Simulation summary

Calculations on Ga on Si's site next to N on O's site in alpha-quartz SiO2 (space group P3221) (charge 0, spin 1, about C1 symmetry, nucleus: O with 2 Si at 1.59 to 1.62 Å, 2.63 Å from the atom with the most spin) with r2SCAN on HSE06 geometries yield a quadrupole coupling eQVzz/h of ¹⁷O of -4.82 MHz and a net spin on the atom (in its Voronoi cell) of 0.038 electrons. Calculations on C on Al's site next to interstitial O in α-Al2O3 (space group R-3c) (charge 0, spin 1/2, about C1 symmetry, nucleus: O with 1 C at 1.32 Å and 2 Al at 1.93 to 1.98 Å, 3.45 Å from the atom with the most spin) with r2SCAN on HSE06 geometries (remark: this charge is never the stable one; the sign means little, as η is near 1) yield a quadrupole coupling eQVzz/h of ¹⁷O of 7.95 MHz. With r2SCAN on HSE06 geometries, we obtain for a C-on-O substitution adjacent to a F-on-O substitution (C<sub>O</sub>–F<sub>O</sub>) in monoclinic HfO<sub>2</sub> (space group P2<sub>1</sub>/c) (charge 0, spin 1/2, on the O site with 4 Hf at a mean 2.20 Å and the O site with 3 Hf at a mean 2.08 Å, about C1 symmetry, nucleus: O with 3 Hf at 2.04 to 2.16 Å, 2.99 Å from the atom with the most spin) (remark: this charge is never the stable one) a quadrupole coupling eQVzz/h of ¹⁷O of -0.59 MHz and a net spin on the atom (in its Voronoi cell) of 0.025 electrons. With r2SCAN on HSE06 geometries, we obtain for a Ga vacancy defect adjacent to H in an interstitial position (Vac<sub>Ga</sub>–H<sub>i</sub>) in InGaZnO<sub>4</sub> (space group P2/m) (Ga and Zn ordered in rows, charge -1, spin 1/2, about C1 symmetry, nucleus: O with 2 Ga at 1.89 to 2.18 Å and 2 Zn at 1.98 to 1.99 Å, 2.55 Å from the atom with the most spin) (remark: this charge is never the stable one; the sign means little, as η is near 1) a quadrupole coupling eQVzz/h of ¹⁷O of 3.04 MHz.